DFT results

Calculations on reacted SiI4 (split into I3Si (on O) and I (on Hf)) on a-HfO₂ (6.7 OH/nm²) (θ = 0.84 nm⁻²) with r2SCAN on r2SCAN+rVV10 geometries (remark: one small patch, and a learned potential made the glass; other products may be lower) yield a vacuum-level shift upon adsorption (vs. the adsorbate-free surface) of 0.50 eV.
Calculations on the reaction Si-O + CH3OH → Si-OCH3 + H-O of one molecule with one Si-O bond in La₂Si₂O₇ with an amorphous structure (one reaction site chosen for a low transition state: 1.62 Å bond, attacked Si 4-fold coordinated by O, leaving O linked to 1 Si and 2 La, making angles of 85° and 125° with the bond) with PBE0-D3(BJ) on r2SCAN+rVV10 geometries (remark: not checked against measurements; a learned potential made the glass; other bonds change too; the search is unsure in glasses with a metal) yield an insertion energy of the intact molecule from the gas phase to a site beside the bond in the empty glass of -1.02 eV.
Calculations on a Si atom (bonded to 1 H at 1.48 Å, 2 Si at 2.34 to 2.36 Å and 1 Ge at 2.39 Å; bonded to the added H; 1.5 Å into the Si0.75Ge0.25 from the Si0.75Ge0.25/SiO2 interface at the channel's upper face) at a Si vacancy with added 3 H (charge 0; spin moment 1 μB; 2.9 Å into the Si0.75Ge0.25 from the Si0.75Ge0.25/SiO2 interface at the channel's upper face) in a stack of HfO2/SiO2 on Si0.75Ge0.25(001) strained to Si with PBEsol ΔSCF on HSE06 geometries (remark: atoms' shifts narrowly missed their lab check; one small model of the interface; the alloy is an ordered stand-in; the frozen core made Si's shifts 12% too large in test molecules) yield a Si 2p ΔBE, initial-state part (with defect minus without, same atom) of -0.32 eV and a core-hole screening contribution to the Si 2p shift with respect to the same atom in the absence of the defect of 0.20 eV.
Calculations on a Si–Li defect pair (Si_Ge–Liᵢ) in diamond-cubic germanium in Fd3̄m, no. 227 (at the measured lattice, charge +1, C2v symmetry, local vibrational mode: the 3rd highest of 6) with r2SCAN meta-GGA yield a change in harmonic vibrational wavenumber on substituting ⁶Li for ⁷Li in the defect of 26.1 cm-1.
With optB88-vdW//rev-vdW-DF2, we obtain for the reaction Me-amd* → CH3NC(CH3)NCH2* + H* on Ru(10-15) precovered with 23.6 B per nm² (1.35 nm² cell, Me-amd: N,N'-dimethylacetamidinate) (remark: the same calculation in rev-vdW-DF2 missed its lab check on clean surfaces' barriers; the surface itself rearranges; the barrier may be far too high, as the path may not begin at the reactant's lowest pose; the search may have missed a lower arrangement of the layer; the barrier may be too low, as DFT didn't follow the whole path) an E_TS − E(separately adsorbed products) of 2.22 eV.
Calculations on the reaction O-Ta(NMe2)4* + H2O + H2O → O-Ta(NMe2)3(OH)* + HNMe2 + H2O (co-reactant's ligand exchange; following O-H* + Ta(NMe2)5 → O-Ta(NMe2)4* + HNMe2; the grafted Ta is bonded to one O of the surface) on α-cristobalite SiO₂(101) with a single-silanol density of 4.9 nm⁻² (computational cell spanning 1.63 nm^2) with HSE06-D3(BJ)//r2SCAN+rVV10 (remark: not checked against measurements) yield a co-adsorption energy of both molecules before reaction, negative if bound of -1.18 eV, a net energy change from isolated reactants to isolated products of -0.38 eV, a final-state energy with the by-product desorbed, referenced to the isolated reactants (best site found) of -0.65 eV, a reaction energy ΔE from non-interacting reactants to adsorbed products, desorption not included of -1.56 eV and a desorption energy of the two gas-phase products of 1.18 eV.
Calculations on atomic oxygen occupying a subsurface interstice of the stepped Ir(211) facet (O adlayer at 5.5 at./nm² (4 at./cell), most weakly held atom buried at its energetically preferred site no more than 2.15 Å down, rest of the layer still on the surface) with r2SCAN+rVV10 on rescaled rev-vdW-DF2 geometries (remark: the same calculation in rev-vdW-DF2 missed its lab check on pure metals) yield an energy difference ΔE with respect to O at the surface adsorption site of 2.08 eV.
Calculations on a single Pd adatom at a close-packed step of Rh(100) with transition-state theory on r2SCAN+rVV10 with PBEsol's prefactor (remark: this method missed its lab check on barriers; the program warned about an electronic state; the slab's magnetism may be an artefact; the prefactor is assumed, and may be tenfold off) yield a per-path rate constant for interlayer exchange down the step at 25 °C of 2.3e-10 s⁻¹, a per-path rate constant for interlayer exchange down the step at 100 °C of 6.5e-06 s⁻¹, a per-path rate constant for interlayer exchange down the step at 250 °C of 0.75 s⁻¹ and a per-path rate constant for interlayer exchange down the step at 400 °C of 480 s⁻¹.
Calculations on an O atom (bonded to 3 Ga; 2.41 Å from the defect) at an O vacancy holding two H (charge 0; as two H on metals; the missing O was bonded to 3 Ga; nearest metals Ga at 1.9 Å, Ga at 2.3 Å, Ga at 2.4 Å, Ga at 2.9 Å and Ga at 3.0 Å) in amorphous In-Ga-O with In:Ga = 1:2 with r2SCAN meta-GGA (remark: such values missed their lab check; a learned potential made the glass) yield a C_Q(¹⁷O) of 5.88 MHz and an EFG asymmetry parameter η of 0.42.
With LAK on r2SCAN geometries, we obtain for an O atom (bonded to 2 In and 2 Ga; to 2 In and 1 Ga without the defect; 3.30 Å from the defect) at an O vacancy holding one H (charge -1; as H on metal; the missing O was bonded to 2 In and 1 Ga; nearest metals In at 1.9 Å, In at 2.1 Å, Ga at 2.4 Å, Ga at 3.3 Å and Ga at 3.4 Å) in amorphous In-Ga-Zn oxide (In:Ga:Zn = 3:2:1) (remark: such values missed their lab check; a learned potential made the glass; it may ionize in a larger cell; metals trap two of the electrons, and in HSE06 such forms are almost never as stable as charge +1) a C_Q(¹⁷O) of -2.56 MHz.
Calculations on the reaction Si2H6* → 2 SiH3* on Ni-terminated δ-Ni2Si(100) (axes b < a < c) precovered with 5.7 Cl per nm² (periodic surface cell of 1.05 square nanometres) with RPBE//rev-vdW-DF2 (remark: not checked against measurements; the layer rearranges into a higher form than its reference, and a lower one may exist; it may split as it lands) yield a Δ_rE for separately adsorbed species of -0.76 eV.
Calculations on the reaction Mg-O + H2 → Mg-H + H-O of one molecule with one Mg-O bond in MgSiO₃ with an amorphous structure (at one 2.02 Å bond picked for a low product, with the attacked Mg bonded to 5 O, and the leaving O to 1 Si and 2 Mg at angles of 91° and 137° to the bond, before the molecule comes) with r2SCAN+rVV10 (remark: a learned potential made the glass) yield an attacked-Mg Bader charge of 1.72 e and a Bader effective charge of the departing O atom of -1.63 e.
With DD-r2SCAN, we obtain for an Ag–vacancy defect pair (Ag_Zn–V_Zn) in sphalerite (zinc sulfide) (most stable geometry for each charge state) (remark: not checked against measurements) a relaxation volume in charge state -2 with the Fermi level at the valence band maximum of -0.7 Å³, an Ω_rel for q = -2 with E_F at the conduction-band minimum of -20.5 Å³, a biaxial strain coefficient of the defect formation energy ((001) plane, tensile positive), lowest value over all orientations, charge state -2, Fermi energy at the valence-band edge of -9 meV/%, a (dE_f/dε_∥)_max over orientations, (001) biaxial strain, tension positive, q = -2, E_F = E_VBM of 27 meV/%, a minimum ∂E_form/∂ε over orientations, uniaxial tension along [110] with lateral relaxation, charge state -2, Fermi level at E_v of -8 meV/% and a formation energy change per unit tensile strain under [110] uniaxial stress, highest value over orientations, q = -2, E_F at the valence band maximum of 36 meV/%.
With rev-vdW-DF2, we obtain for Si3H8 adsorbed on Si-terminated CoSi2(111) precovered with 3.6 CO per nm² (1.12 nm² cell) (remark: this method missed its lab check on clean surfaces) an adsorption energy E_ads (negative = bound) of -0.49 eV and a weakening of adsorption relative to the clean surface (positive if weaker) of 0.03 eV.
With HSE06 hybrid DFT, we obtain for CO on S's site in free-standing monolayer 1T-SnS2 (remark: such values missed their lab check) an E(−/2−) - E_VBM of 2.98 eV, an E_CBM - E(−/2−) of -0.46 eV and a position of the -1/-2 defect transition level relative to E_vac of -4.46 eV.
Calculations on a neutral As atom on N's site in H-covered AlN(0001)-2×2 with N adatoms (computational cell spanning 1.00 nm^2) with r2SCAN+rVV10 (remark: this method missed its lab check; includes a rearrangement of the surface) yield a segregation energy from the sixth atomic layer to an adatom's place (negative if favourable) of -4.47 eV, a segregation energy from the sixth atomic layer to the second atomic layer (negative if favourable) of -4.87 eV and a segregation energy from the sixth atomic layer to the fourth atomic layer (negative if favourable) of -0.42 eV.
Calculations on zinc blende Al0.75Sc0.25N with Zn on 4.17% of the cation sites and Zr on 4.17% of the cation sites (stress-free, one quasi-random Al32Sc12Zr2Zn2N48 cell) with HSE06 on r2SCAN+rVV10 geometries (remark: this method missed its lab check) yield a calculated electronic band gap (counting any defect levels) of 3.38 eV.
With HSE06 hybrid DFT, we obtain for Pb on Al's site in α-Al2O3 in R-3c (in its lowest form at each charge) (remark: the supercell may bias an open shell's anisotropy; not checked against measurements) a defect level E(0/-1) − E_v, hydrostatic strain with ΔV/V₀ = -1.5% of 4.416 eV, a defect level E(0/-1) − E_v, hydrostatic strain with ΔV/V₀ = +1.5% of 4.231 eV, an ε(0/-1) − E_VBM at -2% biaxial (001) strain of 4.541 eV, an ε(0/-1) − E_VBM at +2% biaxial (001) strain of 3.901 eV, a thermodynamic transition level ε(0/-1) relative to the valence band maximum, uniaxial stress along [100] giving -1% strain of 4.359 eV and a thermodynamic transition level ε(0/-1) relative to the valence band maximum, uniaxial stress along [100] giving +1% strain of 4.247 eV.
Calculations on a dangling bond on a Ga atom bonded to three N, with O added, near the interface of Al₂O₃ on Al₀.₂₅Ga₀.₇₅N(0001) (in the Al₀.₂₅Ga₀.₇₅N, 0.8 Å away from interface 1 with Al₂O₃, gallium face (0001)) with HSE06 hybrid DFT (remark: one site in one model; the passivant also bonds to other atoms) yield a net spin polarization N↑ − N↓ in charge state 0 of 1 μB, a shortest bond distance from the O atom, to a neighbouring Al, charge state 0 of 1.871 Å, an IAO atomic charge of O for the defect in charge state 0 of -0.49 e and a peak single-atom spin from Hirshfeld population analysis, on O, in the 0 charge state of 0.70 μB.
With harmonic transition-state theory on r2SCAN+rVV10//rev-vdW-DF2, we obtain for the decomposition of adsorbed Ta(NH₂)I₄ to adsorbed Ta(NH₂)I₃ and adsorbed I on the nitrogen-terminated (101̄1) face of ε-TaN (remark: the same calculation in rev-vdW-DF2 missed its lab check on barriers) a log10 of the forward rate coefficient in s⁻¹ at 200 °C of 11.7, a log10 of the forward rate coefficient in s⁻¹ at 300 °C of 11.8, a log10 of the forward rate coefficient in s⁻¹ at 400 °C of 11.9 and a log10 of the reverse rate constant in s⁻¹ at 300 °C, per site at unit coverages of -0.3.
With HSE06 hybrid DFT, we obtain for Mg on B's site next to N on B's site in h-BN in P63/mmc (at the measured lattice, charge +1, C1 symmetry) a length of the defect's shortest N-N bond of 1.263 Å.
With DD-PBE0 on HSE06 geometries, we obtain for Mg on Ga's site next to Mg on Ga's site in zinc-blende GaP in F-43m (charge -1, spin 1/2, about C2v symmetry, nucleus: P with 2 Ga at 2.30 to 2.31 Å and 2 Mg at 2.49 to 2.50 Å, with the most spin) (remark: probably depends on the cell's size; the isotropic part lacks core polarization) a ³¹P isotropic hyperfine interaction a_iso of 33.3 MHz and a b(³¹P) (A∥ = a + 2b) of 98.2 MHz.
With rev-vdW-DF2, we obtain for Al(CH3CH(CH2)CH3)2 adsorbed on Al-terminated Ni2Al3(10-11) a d_min(Al_ads-Al_surf) of 2.65 Å, a shortest C-Al distance (adsorbate C, surface Al) of 2.28 Å, a longest Al-C bond length in the adsorbate of 2.17 Å and a longest C-C bond length in the adsorbate of 1.54 Å.
With r2SCAN on r2SCAN+rVV10 geometries, we obtain for the reaction Ta-N + CH3OH → Ta-OCH3 + H-N of one molecule with one Ta-N bond in Ta₃N₅ with an amorphous structure (for a single typical 2.04 Å bond, target Ta 6-fold coordinated by N, leaving N 4-fold by Ta at 99°, 112° and 127° to the bond) (remark: the same calculation in r2SCAN+rVV10 missed its lab check on reaction energies; a learned potential made the glass; other bonds change too; the search is unsure in glasses with a metal; the molecule splits at another bond first; the attacked bond doesn't fully break) a reaction energy relative to the gas-phase molecule and the pristine glass (negative = exothermic) of 1.66 eV.